Simulation summary

Q: What does r2SCAN give for Si₇C₅Ge₂ (space group I4̄m2, #119)?
A: The density of states N(E) averaged over approximately EF ± 0.4 eV is 0.165 states/eV per atom.

Task: estimate the TM result for Pt₃Al (space group I4/mcm, #140).
Answer: density of states N(E) averaged over approximately EF ± 0.4 eV 0.508 states/eV per atom

Task: estimate the vdW-DF-C09 result for Pd_{Ni} in Ni₃In (space group P6₃/mmc, #194) (site fraction 1/18).
Answer: density of states N(E) averaged over approximately EF ± 0.4 eV 1.202 states/eV per atom, spin polarisation near the Fermi level -17.43 % and highest spin moment of any atom 0.183 μ_B

Task: estimate the PBEsol result for Pb_{Ag} in AgAu₂InSb₂ (space group P4̄m2, #115) (site fraction 1/4).
Answer: density of states N(E) averaged over approximately EF ± 0.4 eV 0.375 states/eV per atom

Q: What does PBEsol give for Ce₃Pt₄Ge₂Si₂ (space group Immm, #71) (remark: doubtful: the average over energy may be far from the value at the Fermi level itself, and can even change the other way)?
A: The density of states N(E) averaged over approximately EF ± 0.4 eV is 2.516 states/eV per atom and the spin polarisation near the Fermi level is 15.35 %.

Task: estimate the MS-PBEl result for In substituting for Si in SrPd2GaSi (space group P4/nmm) (1 in 8).
Answer: density of states N(E) averaged over approximately EF ± 0.4 eV 0.501 states/eV per atom

Q: What does MS1 give for CaYSc₂Se₄ (space group P2/m, #10)?
A: The density of states N(E) averaged over approximately EF ± 0.4 eV is 0.491 states/eV per atom.

Task: estimate the r²SCAN+rVV10 result for B_{C} (site 7 of 8) in ordered Hf₀.₅Ti₀.₅C (space group R3m, #160) (12.5% B substitution).
Answer: density of states N(E) averaged over approximately EF ± 0.4 eV 0.157 states/eV per atom